Calculated properties

RbSO₂H (space group C2/m, #12), neutral Rb vacancy (5-fold site), 40-atom simulation cell | r²SCAN | total spin magnetic moment of the cell 1 μB | largest local spin magnetic moment μ_spin 0.482 μB
Sc₂CoSi₂ (100) surface (space group P4/mbm, #127), 15.2 Å slab | HSE | theoretical energy band gap 0.0 eV